Calculations on vanadium on the chromium site in intermetallic CrRu2Sn (space group No. 166) (1 in 8) with MGGAC yield a spin polarization near the Fermi level of 11.90 %, a net magnetic moment of the simulation cell (spin only) of 2.32 Bohr magnetons and a maximum local spin moment of 2.839 Bohr magnetons.
With HSE06, we obtain for a neutral germanium monovacancy (next to 2 C and 2 Si) in ordered Ge2.5Si4.5C (space group No. 25) (32-atom cell, from the pure elements) (remark: doubtful: it includes the strain energy of another functional's geometry) an E_f of 3.12 eV.
Calculations on the (0001) surface of VCo3 (space group R-3m) (13.9 Å film) with PBEsol (remark: doubtful) yield an E_vac − E_F of 5.15 eV.
With HSE06, we obtain for aluminum on the germanium site (next to 1 Ga and 2 Ge) in calcium gallium germanide Ca3Ga2Ge4 (space group No. 12) (1 in 12) a density of states N(E) averaged over approximately E_F ± 0.4 eV of 0.167 states/eV per atom.
Calculations on the (10-10) facet of intermetallic U4ReOsAl6 (space group No. 164) (9.0 Å film) with r2SCAN (remark: doubtful: it includes the strain energy of another functional's geometry) yield a surface formation energy of 1.85 J/m^2.
With r2SCAN, we obtain for intermetallic LaZnAl (space group No. 62) a lattice constant a of 7.772 Å, a lattice parameter b of 4.682 Å, a c-axis lattice parameter of 7.596 Å, a calculated density of 5.557 g/cm³, an average nearest-neighbor distance of 2.815 Å and a shortest interatomic distance of 2.647 Å.
Calculations on the (101) facet of barium cobalt silicide BaCo2Si2 (space group No. 139) (11.1 Å film) with HSE06 yield an E_vac − E_F of 4.03 eV.
With r2SCAN+rVV10+SOC, we obtain for the (110) facet of L21 TiPd2In (4.5 Å film) a density of states N(E) averaged over approximately E_F ± 0.2 eV of 0.982 states/eV per atom.
Calculations on a neutral Ca vacancy in CaNi4Sb2 (space group P42/mnm) (28-atom cell, from the pure elements) with HSE06 (remark: doubtful: it includes the strain energy of another functional's geometry) yield an E_f of 2.12 eV.
With MACE-MPA-0 (machine-learned potential), we obtain for the (110) facet of intermetallic FeRhPdZn (space group No. 216) (4.2 Å film) a surface formation energy of 1.45 J/m^2.
With PBEsol, we obtain for tin on the indium site (next to 3 Co and 3 Cu) in intermetallic CoCuIn3 (space group No. 156) (1 in 18) a density of states N(E) averaged over approximately E_F ± 0.4 eV of 0.409 states/eV per atom.
Calculations on germanium on the selenium site (site 1 of 2) in 4Hb-TaSe2 (space group No. 194) (1 in 24) with HSE06 (remark: doubtful: it includes the strain energy of another functional's geometry) yield an energy of substitution of 2.28 eV.
Calculations on Al5GaN2As4 (space group Cm) with r2SCAN yield a calculated density of 4.034 g/cm³, an average nearest-neighbor distance of 2.132 Å, a lattice constant a of 19.36 Å, a lattice parameter b of 3.719 Å, a c-axis lattice parameter of 6.449 Å and a β (conventional cell) of 109.3 °.
Calculations on Fe substituting for Ru (site 2 of 2) in 6H-BaRuO3 (space group P63/mmc) (1 in 6) with r2SCAN yield a density of states N(E) averaged over approximately E_F ± 0.4 eV of 0.314 states/eV per atom, a spin polarization near the Fermi level of -18.90 %, a net magnetic moment of the simulation cell (spin only) of 8.006 Bohr magnetons and a maximum local spin moment of 3.786 Bohr magnetons.
With SOGGA, we obtain for intermetallic MgYAu2 (space group No. 194) a density of states N(E) averaged over approximately E_F ± 0.2 eV of 0.625 states/eV per atom.
Calculations on ruthenium on the niobium site in A15 Nb3Al (1 in 24) with LDA yield a density of states N(E) averaged over approximately E_F ± 0.4 eV of 1.184 states/eV per atom.
With r2SCAN, we obtain for intermetallic PtCuAl (space group No. 216) a lattice constant a of 5.813 Å, a calculated density of 9.657 g/cm³, an average nearest-neighbor distance of 2.517 Å and a shortest interatomic distance of 2.517 Å.
With PBEsol+DMFT, we obtain for ScNi4As2 (space group P42/mnm) a largest lasting magnetic moment of any d shell in the paramagnetic regime of 0.077 Bohr magnetons, a maximum instantaneous local moment of a d shell of 0.994 Bohr magnetons and a quasiparticle mass enhancement 1/Z of 1.376.
With PET-OMat-S (machine-learned potential), we obtain for rhenium on the germanium site in manganese cobalt germanide Mn2CoGe (space group No. 216) (1 in 8) an energy of substitution of 0.99 eV.
With LDA, we obtain for strontium on the barium site in barium lanthanum niobium oxide Ba2LaNbO6 (space group No. 12) (1 in 6) a calculated width of the largest electronic gap close to E_F of 3.116 eV and a calculated electronic gap between occupied and empty levels of 3.116 eV.
With optPBE-vdW, we obtain for a (110)-cut slab of intermetallic TaNbWMo (about 9 Å thick, with Ru for the outermost Mo) a density of states N(E) averaged over approximately E_F ± 0.2 eV of 0.827 states/eV per atom.
With vdW-DF3-opt2, we obtain for the (10-10) surface of Y3PdIn2Al3 (space group P-62m) (18.5 Å film) (remark: doubtful: it includes the strain energy of another functional's geometry) a surface formation energy of 1.33 J/m^2.
With MACE-MPA-0 (machine-learned potential), we obtain for Cd5S2SeTe2 (space group No. 8) (remark: without LO-TO splitting) a highest Γ-point phonon frequency of 254 cm-1.
Calculations on the (010) facet of La2OS2 (space group No. 36) (15.3 Å film) with HSE06 yield a calculated E_g (direct) of 3.087 eV.